Relaxed structures from a DFT study of these cases:
- H2 adsorbed on a full inhibitor layer of CF3COOH (bound by CF3COOH → C2O2F3* + ½ H2; 6.1 per nm²) on bare Cu(111)
- the reaction C2F3O2* + H2 → CF3COOH + H* at a full inhibitor layer of CF3COOH (bound by CF3COOH → C2O2F3* + ½ H2; 6.1 per nm²) on bare Cu(111)

They can include metastable forms and reference structures, such as a clean host or a free molecule. Learned potentials proposed many of the starting structures, and made any amorphous part.

A slab (C18Cu108F27H2O18), relaxed in r2SCAN+rVV10 with the first 54 atoms held:
173
Lattice="13.0813 0 0 -6.5407 11.3288 0 0 0 27.5" pbc="T T F"
Cu 2.907 0 6
Cu 7.267 0 6
Cu 11.628 0 6
Cu 0.727 1.259 6
Cu 5.087 1.259 6
Cu 9.448 1.259 6
Cu -1.454 2.518 6
Cu 2.907 2.518 6
Cu 7.267 2.518 6
Cu 0.727 3.776 6
Cu 5.087 3.776 6
Cu 9.448 3.776 6
Cu -1.454 5.035 6
Cu 2.907 5.035 6
Cu 7.267 5.035 6
Cu -3.634 6.294 6
Cu 0.727 6.294 6
Cu 5.087 6.294 6
Cu -1.454 7.553 6
Cu 2.907 7.553 6
Cu 7.267 7.553 6
Cu -3.634 8.811 6
Cu 0.727 8.811 6
Cu 5.087 8.811 6
Cu -5.814 10.07 6
Cu -1.453 10.07 6
Cu 2.907 10.07 6
Cu 1.454 0 8.055
Cu 5.814 0 8.055
Cu 10.174 0 8.055
Cu -0.727 1.259 8.055
Cu 3.634 1.259 8.055
Cu 7.994 1.259 8.055
Cu 1.454 2.518 8.055
Cu 5.814 2.518 8.055
Cu 10.174 2.518 8.055
Cu -0.727 3.776 8.055
Cu 3.634 3.776 8.055
Cu 7.994 3.776 8.055
Cu -2.907 5.035 8.055
Cu 1.454 5.035 8.055
Cu 5.814 5.035 8.055
Cu -0.727 6.294 8.055
Cu 3.634 6.294 8.055
Cu 7.994 6.294 8.055
Cu -2.907 7.553 8.055
Cu 1.454 7.553 8.055
Cu 5.814 7.553 8.055
Cu -5.087 8.811 8.055
Cu -0.727 8.811 8.055
Cu 3.634 8.811 8.055
Cu -2.907 10.07 8.055
Cu 1.454 10.07 8.055
Cu 5.814 10.07 8.055
Cu 6.537 1.245 10.124
Cu 2.152 1.252 10.104
Cu 10.89 1.264 10.095
Cu 0 2.499 10.121
Cu 4.362 2.496 10.106
Cu 8.689 2.49 10.14
Cu 2.183 3.756 10.115
Cu 6.529 3.765 10.129
Cu 10.869 3.755 10.091
Cu -0.001 5.009 10.115
Cu 4.358 5.039 10.093
Cu 8.698 5.03 10.135
Cu -2.185 6.248 10.1
Cu 2.158 6.27 10.143
Cu 6.529 6.27 10.089
Cu -4.341 7.529 10.099
Cu 0.006 7.537 10.089
Cu 4.32 7.542 10.089
Cu -2.186 8.815 10.098
Cu 6.519 8.804 10.093
Cu -4.386 10.017 10.114
Cu 4.34 10.039 10.097
Cu -0.001 10.059 10.12
Cu -2.197 11.314 10.064
Cu 2.174 11.311 10.13
Cu 6.546 11.309 10.092
Cu 2.161 8.806 10.158
Cu -1.475 7.534 12.038
Cu 7.306 7.543 12.039
Cu -3.694 11.276 12.039
Cu 5.082 11.305 12.039
Cu 5.042 1.213 12.107
Cu 2.903 2.408 12.133
Cu 11.623 2.503 12.118
Cu 0.808 3.748 12.143
Cu 5.04 3.787 12.117
Cu 9.372 3.764 12.112
Cu -1.479 5 12.116
Cu 2.92 5.03 12.138
Cu 5.091 6.333 12.093
Cu 5.087 8.792 12.12
Cu -1.498 10.061 12.116
Cu 0.762 11.326 12.148
Cu 0.682 1.209 12.18
Cu 9.468 1.26 12.154
Cu 7.172 2.517 12.198
Cu 7.21 5.073 12.183
Cu -3.617 6.282 12.176
Cu 0.667 6.264 12.169
Cu 2.839 7.52 12.159
Cu -3.621 8.797 12.19
Cu 0.67 8.809 12.168
Cu 2.935 10.045 12.186
Cu 7.235 10.016 12.184
H 9.388 3.368 13.846
O -1.367 3.735 13.792
H 9.404 4.147 13.848
O 5.205 7.544 13.835
O -1.606 11.283 13.818
O 3.949 4.465 13.895
O 7.149 0.044 14.144
O 0.446 1.024 14.145
O 9.754 1.169 14.108
O 3.179 2.368 14.115
O -3.456 6.414 14.149
O 0.246 6.439 14.112
O 0.365 8.681 14.12
O 3.308 10.249 14.127
O 6.881 2.775 14.171
O 0.829 3.79 14.184
O 7.087 5.013 14.174
O 2.993 7.388 14.157
O -3.44 8.663 14.158
O 7.149 10.109 14.159
C 5.984 0.001 14.549
C 3.513 3.471 14.567
C -0.344 3.768 14.559
C 4.158 7.492 14.563
C 9.812 0.051 14.671
C 7.077 3.889 14.721
C -3.558 7.539 14.699
C 0.293 7.56 14.669
C -5.907 11.239 14.696
C 5.697 0.01 16.062
C 3.439 3.716 16.088
C -0.732 3.785 16.052
C 4.426 7.567 16.079
C 9.937 0.059 16.21
C 7.523 3.839 16.211
F 8.87 3.823 16.209
C -4.016 7.536 16.178
F 7.722 7.54 16.151
C 0.178 7.563 16.21
C -5.459 11.283 16.177
F -4.117 11.282 16.163
F -1.481 2.712 16.318
F -1.472 4.873 16.29
F 2.816 4.87 16.326
F 5.121 8.673 16.349
F 4.959 1.083 16.363
F -1.539 10.248 16.385
F 11.25 0.049 16.514
F 5.148 6.51 16.451
F -1.129 7.554 16.529
F 4.688 3.809 16.57
F 9.392 1.141 16.745
F 2.813 2.741 16.721
F 0.745 6.488 16.743
F 0.729 8.647 16.737
F 2.839 10.31 16.748
F 6.811 0.041 16.776
F 0.671 1.059 16.791
F 7.104 2.737 16.82
F -3.61 6.451 16.827
F 3.299 7.584 16.777
F -3.603 8.61 16.835
F 0.318 3.789 16.853
F 7.123 4.897 16.899
F -5.878 10.23 16.864

A slab (C18Cu108F27H2O18), relaxed in r2SCAN+rVV10 with the first 54 atoms held:
173
Lattice="13.0813 0 0 -6.5407 11.3288 0 0 0 27.5" pbc="T T F"
Cu 2.907 0 6
Cu 7.267 0 6
Cu 11.628 0 6
Cu 0.727 1.259 6
Cu 5.087 1.259 6
Cu 9.448 1.259 6
Cu -1.454 2.518 6
Cu 2.907 2.518 6
Cu 7.267 2.518 6
Cu 0.727 3.776 6
Cu 5.087 3.776 6
Cu 9.448 3.776 6
Cu -1.454 5.035 6
Cu 2.907 5.035 6
Cu 7.267 5.035 6
Cu -3.634 6.294 6
Cu 0.727 6.294 6
Cu 5.087 6.294 6
Cu -1.454 7.553 6
Cu 2.907 7.553 6
Cu 7.267 7.553 6
Cu -3.634 8.811 6
Cu 0.727 8.811 6
Cu 5.087 8.811 6
Cu -5.814 10.07 6
Cu -1.453 10.07 6
Cu 2.907 10.07 6
Cu 1.454 0 8.055
Cu 5.814 0 8.055
Cu 10.174 0 8.055
Cu -0.727 1.259 8.055
Cu 3.634 1.259 8.055
Cu 7.994 1.259 8.055
Cu 1.454 2.518 8.055
Cu 5.814 2.518 8.055
Cu 10.174 2.518 8.055
Cu -0.727 3.776 8.055
Cu 3.634 3.776 8.055
Cu 7.994 3.776 8.055
Cu -2.907 5.035 8.055
Cu 1.454 5.035 8.055
Cu 5.814 5.035 8.055
Cu -0.727 6.294 8.055
Cu 3.634 6.294 8.055
Cu 7.994 6.294 8.055
Cu -2.907 7.553 8.055
Cu 1.454 7.553 8.055
Cu 5.814 7.553 8.055
Cu -5.087 8.811 8.055
Cu -0.727 8.811 8.055
Cu 3.634 8.811 8.055
Cu -2.907 10.07 8.055
Cu 1.454 10.07 8.055
Cu 5.814 10.07 8.055
Cu 6.539 1.241 10.122
Cu 10.903 1.246 10.105
Cu 2.148 1.251 10.14
Cu -0.002 2.495 10.124
Cu 4.349 2.479 10.095
Cu 8.694 2.489 10.103
Cu 2.174 3.76 10.13
Cu 6.545 3.761 10.092
Cu 10.885 3.755 10.064
Cu -0.002 5.011 10.119
Cu 4.341 5.033 10.096
Cu 8.695 5.053 10.114
Cu -2.187 6.256 10.099
Cu 6.52 6.264 10.093
Cu -4.341 7.54 10.1
Cu 0.006 7.534 10.09
Cu 4.32 7.529 10.089
Cu -2.185 8.822 10.1
Cu 2.158 8.802 10.143
Cu 6.528 8.799 10.089
Cu -4.384 10.04 10.135
Cu 4.358 10.032 10.094
Cu 0 10.061 10.116
Cu -2.213 11.316 10.091
Cu 2.182 11.315 10.115
Cu 6.528 11.305 10.13
Cu 2.161 6.266 10.158
Cu 5.081 3.758 12.039
Cu 9.387 3.789 12.039
Cu -1.475 7.53 12.039
Cu 7.306 7.517 12.039
Cu 5.082 1.232 12.118
Cu 9.441 1.328 12.132
Cu 11.581 2.522 12.107
Cu 0.762 3.734 12.149
Cu -1.497 5.003 12.116
Cu 5.086 6.27 12.12
Cu 5.094 8.727 12.096
Cu 2.92 10.033 12.139
Cu -1.479 10.064 12.116
Cu -3.71 11.3 12.113
Cu 0.808 11.311 12.145
Cu 5.041 11.276 12.121
Cu 0.633 1.215 12.199
Cu 2.926 2.475 12.153
Cu 7.22 2.522 12.179
Cu 2.935 5.019 12.185
Cu 7.235 5.044 12.183
Cu 0.671 6.251 12.169
Cu 9.459 6.267 12.191
Cu 2.839 7.546 12.159
Cu -3.617 8.781 12.174
Cu 0.667 8.797 12.169
Cu 7.211 9.987 12.183
O 5.173 0 13.79
O -1.608 3.782 13.816
O 5.204 7.515 13.837
H -3.697 10.908 13.848
H 2.868 0.356 13.856
O 3.966 10.614 13.891
O 9.716 1.373 14.116
O 3.214 2.571 14.106
O 6.986 2.708 14.144
O 0.605 3.689 14.145
O 3.302 4.819 14.127
O 0.37 6.379 14.121
O 0.237 8.621 14.111
O -3.456 8.652 14.149
O 0.34 0.959 14.171
O 7.153 4.951 14.159
O -3.444 6.404 14.157
O 2.992 7.686 14.156
O 7.086 10.05 14.174
O 0.828 11.27 14.186
C -0.56 3.733 14.549
C 10.058 0.273 14.566
C 4.156 7.573 14.564
C -0.345 11.294 14.56
C 3.268 3.688 14.67
C 7.174 3.821 14.695
C -3.56 7.527 14.698
C 0.291 7.501 14.669
C -6.006 11.174 14.721
C 9.975 0.018 16.085
C -0.85 3.723 16.062
C 4.421 7.495 16.081
F 7.716 7.524 16.146
C -0.737 11.277 16.051
C 3.39 3.677 16.21
C 7.618 3.777 16.178
F 8.961 3.779 16.167
C -4.022 7.529 16.176
C 0.172 7.499 16.21
C -5.564 11.225 16.211
F -4.217 11.242 16.212
F 5.054 1.022 16.315
F -1.48 10.191 16.287
F 2.811 10.19 16.311
F 11.493 2.649 16.36
F -1.546 4.813 16.384
F 5.114 6.389 16.35
F 4.702 3.686 16.516
F -1.137 7.509 16.525
F 5.142 8.552 16.456
F 4.68 11.251 16.575
F 9.345 0.988 16.72
F 2.843 2.594 16.74
F 2.832 4.754 16.748
F 0.72 6.415 16.74
F 0.737 8.574 16.743
F 0.555 0.997 16.82
F 7.206 2.673 16.791
F 0.263 3.692 16.778
F -3.61 6.454 16.833
F 3.292 7.478 16.776
F -3.617 8.613 16.827
F 7.198 4.831 16.864
F 7.118 10.167 16.899
F 0.311 11.272 16.856

A slab (C18Cu108F27O18), relaxed in r2SCAN+rVV10 with the first 54 atoms held:
171
Lattice="13.0813 0 0 -6.5407 11.3288 0 0 0 27.5" pbc="T T F"
Cu 2.907 0 6
Cu 7.267 0 6
Cu 11.628 0 6
Cu 0.727 1.259 6
Cu 5.087 1.259 6
Cu 9.448 1.259 6
Cu -1.454 2.518 6
Cu 2.907 2.518 6
Cu 7.267 2.518 6
Cu 0.727 3.776 6
Cu 5.087 3.776 6
Cu 9.448 3.776 6
Cu -1.454 5.035 6
Cu 2.907 5.035 6
Cu 7.267 5.035 6
Cu -3.634 6.294 6
Cu 0.727 6.294 6
Cu 5.087 6.294 6
Cu -1.454 7.553 6
Cu 2.907 7.553 6
Cu 7.267 7.553 6
Cu -3.634 8.811 6
Cu 0.727 8.811 6
Cu 5.087 8.811 6
Cu -5.814 10.07 6
Cu -1.453 10.07 6
Cu 2.907 10.07 6
Cu 1.454 0 8.055
Cu 5.814 0 8.055
Cu 10.174 0 8.055
Cu -0.727 1.259 8.055
Cu 3.634 1.259 8.055
Cu 7.994 1.259 8.055
Cu 1.454 2.518 8.055
Cu 5.814 2.518 8.055
Cu 10.174 2.518 8.055
Cu -0.727 3.776 8.055
Cu 3.634 3.776 8.055
Cu 7.994 3.776 8.055
Cu -2.907 5.035 8.055
Cu 1.454 5.035 8.055
Cu 5.814 5.035 8.055
Cu -0.727 6.294 8.055
Cu 3.634 6.294 8.055
Cu 7.994 6.294 8.055
Cu -2.907 7.553 8.055
Cu 1.454 7.553 8.055
Cu 5.814 7.553 8.055
Cu -5.087 8.811 8.055
Cu -0.727 8.811 8.055
Cu 3.634 8.811 8.055
Cu -2.907 10.07 8.055
Cu 1.454 10.07 8.055
Cu 5.814 10.07 8.055
Cu 6.535 1.246 10.125
Cu 10.901 1.247 10.11
Cu 2.149 1.262 10.121
Cu -0.002 2.495 10.126
Cu 4.349 2.483 10.097
Cu 8.693 2.489 10.105
Cu 2.178 3.762 10.133
Cu 6.545 3.765 10.094
Cu 10.887 3.754 10.068
Cu 0.001 5.012 10.12
Cu 4.346 5.035 10.095
Cu 8.699 5.051 10.114
Cu -2.183 6.253 10.099
Cu 6.524 6.268 10.094
Cu -4.337 7.538 10.106
Cu 0.008 7.534 10.092
Cu 4.321 7.533 10.09
Cu -2.184 8.819 10.101
Cu 2.16 8.803 10.148
Cu 6.529 8.801 10.089
Cu -4.383 10.03 10.115
Cu 4.358 10.036 10.095
Cu -0.001 10.057 10.12
Cu -2.197 11.315 10.072
Cu 2.177 11.316 10.12
Cu 6.528 11.308 10.127
Cu 2.164 6.269 10.161
Cu 5.076 3.755 12.043
Cu 9.388 3.782 12.041
Cu -1.475 7.531 12.041
Cu 7.312 7.522 12.045
Cu -3.69 11.296 12.049
Cu 5.055 1.221 12.123
Cu 9.432 1.322 12.138
Cu 11.59 2.51 12.113
Cu 0.766 3.736 12.145
Cu -1.495 4.996 12.121
Cu 5.089 6.274 12.117
Cu 5.106 8.739 12.093
Cu 2.918 10.042 12.144
Cu -1.498 10.07 12.123
Cu 0.777 11.315 12.144
Cu 5.054 11.278 12.122
Cu 0.673 1.207 12.196
Cu 2.92 2.452 12.17
Cu 7.207 2.521 12.179
Cu 2.938 5.016 12.182
Cu 7.238 5.046 12.182
Cu -3.618 6.267 12.188
Cu 0.673 6.255 12.171
Cu 2.845 7.55 12.168
Cu -3.615 8.797 12.193
Cu 0.664 8.802 12.176
Cu 7.248 10 12.176
O -1.589 3.751 13.823
O 5.229 7.528 13.824
O -1.541 11.313 13.822
O 4 10.629 13.888
O 9.658 1.35 14.127
O 3.223 2.556 14.115
O 6.963 2.724 14.137
O 0.628 3.703 14.136
O 3.343 4.807 14.108
O -3.411 6.397 14.147
O 0.377 6.386 14.121
O 0.278 8.629 14.121
O 7.183 10.06 14.149
O 0.678 11.298 14.142
O 0.477 0.975 14.152
O 7.175 4.963 14.157
O 3.021 7.683 14.168
O -3.412 8.649 14.156
C -0.534 3.725 14.548
C 10.064 0.27 14.572
C 4.189 7.581 14.563
C -0.488 11.298 14.551
C 3.298 3.678 14.661
C 7.181 3.831 14.69
C -3.519 7.521 14.694
C 0.319 7.506 14.674
C -5.874 11.185 14.694
C 10.03 0.015 16.093
C -0.806 3.713 16.064
F 8.992 3.764 16.13
C 4.478 7.509 16.077
F 7.765 7.507 16.149
C -0.778 11.274 16.064
C 3.437 3.691 16.201
C 7.649 3.77 16.165
C -3.973 7.509 16.175
C 0.216 7.498 16.216
C -5.42 11.228 16.173
F -4.077 11.243 16.15
F 5.172 6.402 16.338
F 2.873 10.185 16.332
F 5.033 1.013 16.39
F 11.552 2.63 16.37
F -1.509 4.796 16.396
F 5.21 8.564 16.435
F -1.482 10.178 16.355
F 4.753 3.7 16.491
F -1.089 7.496 16.545
F 4.75 11.25 16.543
F 9.415 0.98 16.749
F 2.889 4.78 16.725
F 0.778 6.415 16.735
F 0.78 8.574 16.748
F 0.698 0.995 16.792
F 2.892 2.622 16.758
F 7.242 2.662 16.773
F 0.315 3.692 16.767
F -3.563 6.425 16.819
F 3.361 7.499 16.79
F -3.564 8.583 16.838
F 0.334 11.277 16.783
F 7.246 4.819 16.868
F -5.822 10.167 16.859

A slab (C16Cu108F24HO16), relaxed in r2SCAN+rVV10 with the first 54 atoms held:
165
Lattice="13.0813 0 0 -6.5407 11.3288 0 0 0 27.5" pbc="T T F"
Cu 2.907 0 6
Cu 7.267 0 6
Cu 11.628 0 6
Cu 0.727 1.259 6
Cu 5.087 1.259 6
Cu 9.448 1.259 6
Cu -1.454 2.518 6
Cu 2.907 2.518 6
Cu 7.267 2.518 6
Cu 0.727 3.776 6
Cu 5.087 3.776 6
Cu 9.448 3.776 6
Cu -1.454 5.035 6
Cu 2.907 5.035 6
Cu 7.267 5.035 6
Cu -3.634 6.294 6
Cu 0.727 6.294 6
Cu 5.087 6.294 6
Cu -1.454 7.553 6
Cu 2.907 7.553 6
Cu 7.267 7.553 6
Cu -3.634 8.811 6
Cu 0.727 8.811 6
Cu 5.087 8.811 6
Cu -5.814 10.07 6
Cu -1.453 10.07 6
Cu 2.907 10.07 6
Cu 1.454 0 8.055
Cu 5.814 0 8.055
Cu 10.174 0 8.055
Cu -0.727 1.259 8.055
Cu 3.634 1.259 8.055
Cu 7.994 1.259 8.055
Cu 1.454 2.518 8.055
Cu 5.814 2.518 8.055
Cu 10.174 2.518 8.055
Cu -0.727 3.776 8.055
Cu 3.634 3.776 8.055
Cu 7.994 3.776 8.055
Cu -2.907 5.035 8.055
Cu 1.454 5.035 8.055
Cu 5.814 5.035 8.055
Cu -0.727 6.294 8.055
Cu 3.634 6.294 8.055
Cu 7.994 6.294 8.055
Cu -2.907 7.553 8.055
Cu 1.454 7.553 8.055
Cu 5.814 7.553 8.055
Cu -5.087 8.811 8.055
Cu -0.727 8.811 8.055
Cu 3.634 8.811 8.055
Cu -2.907 10.07 8.055
Cu 1.454 10.07 8.055
Cu 5.814 10.07 8.055
Cu -2.199 11.315 10.044
Cu 2.155 1.25 10.142
Cu 10.899 1.246 10.127
Cu 6.52 1.259 10.095
Cu -0.002 2.501 10.13
Cu 4.338 2.49 10.089
Cu 8.696 2.485 10.108
Cu 2.175 3.761 10.137
Cu 6.546 3.766 10.095
Cu 10.887 3.754 10.069
Cu 0.001 5.021 10.127
Cu 4.342 5.039 10.098
Cu 8.699 5.047 10.12
Cu -2.187 6.252 10.101
Cu 6.529 6.265 10.1
Cu -4.339 7.54 10.109
Cu 0.008 7.539 10.095
Cu 4.328 7.534 10.091
Cu -2.192 8.809 10.096
Cu 2.168 8.799 10.135
Cu 6.537 8.802 10.09
Cu -4.372 10.043 10.136
Cu -0.013 10.046 10.089
Cu 4.366 10.036 10.102
Cu 2.187 11.314 10.098
Cu 6.529 11.31 10.131
Cu 2.164 6.272 10.171
Cu 5.074 3.752 12.037
Cu 9.382 3.758 12.044
Cu -1.468 7.537 12.043
Cu 5.069 1.198 12.129
Cu 11.579 2.503 12.123
Cu 0.758 3.764 12.149
Cu -1.5 4.992 12.119
Cu 5.096 6.275 12.118
Cu 7.316 7.519 12.05
Cu 5.115 8.75 12.097
Cu -1.47 10.085 12.127
Cu 2.905 10.065 12.134
Cu -3.614 11.296 12.12
Cu 0.727 11.322 12.062
Cu 5.057 11.285 12.141
Cu 0.691 1.216 12.188
Cu 9.394 1.285 12.164
Cu 2.924 2.476 12.173
Cu 7.187 2.481 12.169
Cu 2.938 5.034 12.197
Cu 7.235 5.021 12.198
Cu 0.67 6.296 12.188
Cu 9.46 6.252 12.19
Cu 2.855 7.571 12.17
Cu -3.599 8.779 12.204
Cu 0.677 8.862 12.162
Cu 7.272 10.013 12.169
H -2.183 11.302 13.103
O -1.607 3.723 13.839
O 5.264 7.52 13.827
O 4.101 10.635 13.923
O 3.196 2.572 14.116
O 6.993 2.605 14.127
O 0.611 3.802 14.138
O 3.322 4.821 14.134
O 0.269 6.586 14.11
O 0.465 8.83 14.128
O 7.233 10.094 14.136
O 0.514 1.008 14.152
O 9.514 1.233 14.162
O 7.154 4.85 14.167
O -3.473 6.354 14.153
O 3.056 7.682 14.167
O -3.41 8.604 14.165
C 10.066 0.217 14.605
C -0.55 3.76 14.557
C 4.223 7.569 14.565
C 3.282 3.687 14.675
C 7.183 3.711 14.688
C -3.545 7.479 14.703
C 0.348 7.708 14.669
C -5.83 11.217 14.687
C -0.805 3.752 16.076
C 4.5 7.478 16.08
C 3.513 11.299 16.128
C 7.634 3.648 16.168
F 8.979 3.642 16.152
C 3.448 3.662 16.21
C -3.987 7.481 16.187
F 7.751 7.471 16.174
C 0.188 7.685 16.205
C -5.384 11.241 16.168
F -4.039 11.248 16.158
F 5.187 6.364 16.334
F -1.507 2.659 16.397
F -1.518 4.827 16.41
F 2.918 10.126 16.365
F 4.771 3.63 16.472
F -1.133 7.656 16.472
F 5.233 8.526 16.457
F 4.771 11.237 16.581
F 0.744 6.601 16.732
F 9.407 0.916 16.785
F 0.732 1.003 16.797
F 7.214 2.541 16.769
F 2.899 2.586 16.751
F 0.327 3.753 16.764
F 2.933 4.746 16.777
F -3.566 6.407 16.841
F 3.375 7.463 16.782
F -3.577 8.567 16.83
F 0.7 8.763 16.779
F -5.798 10.174 16.837
F 7.23 4.701 16.866

A slab (C16Cu108F24HO16), relaxed in r2SCAN+rVV10 with the first 54 atoms held:
165
Lattice="13.0813 0 0 -6.5407 11.3288 0 0 0 27.5" pbc="T T F"
Cu 2.907 0 6
Cu 7.267 0 6
Cu 11.628 0 6
Cu 0.727 1.259 6
Cu 5.087 1.259 6
Cu 9.448 1.259 6
Cu -1.454 2.518 6
Cu 2.907 2.518 6
Cu 7.267 2.518 6
Cu 0.727 3.776 6
Cu 5.087 3.776 6
Cu 9.448 3.776 6
Cu -1.454 5.035 6
Cu 2.907 5.035 6
Cu 7.267 5.035 6
Cu -3.634 6.294 6
Cu 0.727 6.294 6
Cu 5.087 6.294 6
Cu -1.454 7.552 6
Cu 2.907 7.552 6
Cu 7.267 7.552 6
Cu -3.634 8.811 6
Cu 0.727 8.811 6
Cu 5.087 8.811 6
Cu -5.814 10.07 6
Cu -1.454 10.07 6
Cu 2.907 10.07 6
Cu 1.454 0 8.056
Cu 5.814 0 8.056
Cu 10.174 0 8.056
Cu -0.727 1.259 8.056
Cu 3.634 1.259 8.056
Cu 7.994 1.259 8.056
Cu 1.454 2.518 8.056
Cu 5.814 2.518 8.056
Cu 10.174 2.518 8.056
Cu -0.727 3.776 8.056
Cu 3.634 3.776 8.056
Cu 7.994 3.776 8.056
Cu -2.907 5.035 8.056
Cu 1.454 5.035 8.056
Cu 5.814 5.035 8.056
Cu -0.727 6.294 8.056
Cu 3.634 6.294 8.056
Cu 7.994 6.294 8.056
Cu -2.907 7.552 8.056
Cu 1.454 7.552 8.056
Cu 5.814 7.552 8.056
Cu -5.087 8.811 8.056
Cu -0.727 8.811 8.056
Cu 3.634 8.811 8.056
Cu -2.907 10.07 8.056
Cu 1.454 10.07 8.056
Cu 5.814 10.07 8.056
Cu 10.896 1.246 10.125
Cu 2.149 1.259 10.127
Cu 6.533 1.264 10.081
Cu -0.003 2.499 10.133
Cu 4.345 2.487 10.096
Cu 8.697 2.487 10.11
Cu 2.175 3.763 10.136
Cu 6.546 3.769 10.097
Cu 10.888 3.754 10.071
Cu 0.003 5.02 10.128
Cu 4.345 5.04 10.096
Cu 8.701 5.049 10.12
Cu -2.184 6.253 10.102
Cu 6.531 6.267 10.1
Cu -4.336 7.538 10.109
Cu 0.009 7.538 10.097
Cu 4.327 7.535 10.091
Cu -2.184 8.817 10.105
Cu 2.168 8.799 10.138
Cu 6.536 8.803 10.093
Cu -4.379 10.032 10.122
Cu -0.001 10.04 10.077
Cu 4.362 10.039 10.099
Cu -2.202 11.315 10.058
Cu 2.166 11.316 10.122
Cu 6.527 11.309 10.133
Cu 2.166 6.27 10.171
Cu 5.076 3.757 12.04
Cu 9.39 3.767 12.046
Cu -1.465 7.537 12.045
Cu 5.069 1.21 12.127
Cu 11.574 2.504 12.125
Cu 0.767 3.754 12.15
Cu -1.494 4.993 12.122
Cu 5.102 6.278 12.114
Cu 7.324 7.527 12.051
Cu 5.11 8.751 12.095
Cu -1.47 10.086 12.132
Cu 2.897 10.067 12.133
Cu -3.645 11.297 12.064
Cu 0.696 11.324 12.12
Cu 5.054 11.284 12.14
Cu 0.683 1.218 12.194
Cu 9.386 1.283 12.162
Cu 2.933 2.446 12.168
Cu 7.201 2.508 12.164
Cu 2.941 5.022 12.192
Cu 7.242 5.034 12.198
Cu -3.614 6.264 12.19
Cu 0.674 6.285 12.192
Cu 2.865 7.561 12.171
Cu -3.587 8.806 12.203
Cu 0.69 8.838 12.161
Cu 7.267 10.01 12.176
H -0.755 11.314 13.08
O -1.592 3.716 13.841
O 5.28 7.52 13.825
O 4.094 10.631 13.918
O 3.207 2.533 14.116
O 7.019 2.632 14.122
O 0.627 3.787 14.14
O 3.36 4.781 14.117
O 0.301 6.557 14.121
O 0.49 8.801 14.127
O 7.236 10.09 14.143
O 0.492 1.002 14.158
O 9.516 1.234 14.159
O 7.178 4.876 14.168
O -3.449 6.38 14.151
O 3.071 7.658 14.168
O -3.38 8.63 14.165
C 10.065 0.216 14.602
C -0.534 3.752 14.559
C 4.239 7.559 14.564
C 3.306 3.652 14.666
C 7.207 3.737 14.687
C -3.519 7.505 14.701
C 0.375 7.682 14.674
C -5.838 11.213 14.693
C -0.789 3.751 16.078
C 4.518 7.475 16.079
C 3.519 11.301 16.126
C 3.471 3.645 16.202
C 7.658 3.667 16.167
F 9.002 3.66 16.152
C -3.963 7.503 16.184
F 7.775 7.495 16.17
C 0.211 7.672 16.21
C -5.382 11.244 16.171
F -4.038 11.252 16.151
F 5.209 6.365 16.338
F -1.496 2.663 16.405
F -1.498 4.831 16.406
F 2.928 10.127 16.367
F 4.793 3.622 16.465
F -1.111 7.65 16.474
F 5.247 8.528 16.452
F 4.779 11.242 16.573
F 0.762 6.59 16.749
F 9.414 0.918 16.783
F 0.739 1.009 16.798
F 2.925 2.574 16.756
F 7.237 2.557 16.763
F 0.342 3.752 16.766
F 2.951 4.735 16.753
F -3.544 6.426 16.836
F 3.393 7.459 16.783
F -3.553 8.587 16.832
F 0.725 8.753 16.776
F -5.791 10.181 16.848
F 7.253 4.717 16.87
